DFT results

the gas-phase dissociation SiHF2Br → SiF2Br + H; ωB97M-V//ωB97X-D3(BJ) (remark: not checked against measurements); BDE at 0 K: 4.08 eV
gas-phase dissociation VCl3(SMe) → VCl2(SMe) + Cl; r2SCAN-D4//ωB97X-D3(BJ) (remark: not checked against measurements); BDE at 0 K: 3.71 eV
HOCO → C(OH) + O (gas phase), parent molecule: hydroxyformyl radical; ωB97M-V//ωB97X-D3(BJ) (remark: not checked against measurements); BDE at 0 K: 6.56 eV
gas-phase dissociation MoCl3(OMe) → MoCl3 + OCH3; ωB97M-V//ωB97X-D3(BJ) (remark: not checked against measurements); BDE at 0 K: 3.18 eV
gas-phase dissociation GaBr3(py) → GaBr3 + pyridine, py: pyridine; ωB97M-V//ωB97X-D3(BJ) (remark: not checked against measurements); BDE at 0 K: 1.40 eV
the gas-phase dissociation CuHCl → CuH + Cl; PBE0-D3(BJ)//ωB97X-D3(BJ) (remark: not checked against measurements; the double hybrid and the other functionals disagree); BDE at 0 K: 2.55 eV
the gas-phase dissociation NMe3 → CH2NMe2 + H, parent molecule: trimethylamine; ωB97M-V//ωB97X-D3(BJ) (remark: not checked against measurements); BDE at 0 K: 3.86 eV
C2H5I → CH2ICH2 + H (gas phase), parent molecule: iodoethane; B2GP-PLYP-D3(BJ)//ωB97X-D3(BJ) (remark: not checked against measurements); BDE at 0 K: 3.99 eV
gas-phase dissociation SbMe → Sb + CH3; CCSD(T)//ωB97X-D3(BJ) (remark: not checked against measurements); BDE at 0 K: 1.97 eV
the gas-phase dissociation InMe3(OH2) → InMe2(OH2) + CH3; ωB97M-V//ωB97X-D3(BJ) (remark: not checked against measurements); BDE at 0 K: 2.83 eV
ClO3F → ClO3 + F (gas phase); PBE0-D3(BJ)//ωB97X-D3(BJ) (remark: not checked against measurements); BDE at 0 K: 2.65 eV
gas-phase diatomic CdI dissociating to Cd + I; ωB97M-V//ωB97X-D3(BJ) (remark: not checked against measurements); BDE at 0 K: 0.99 eV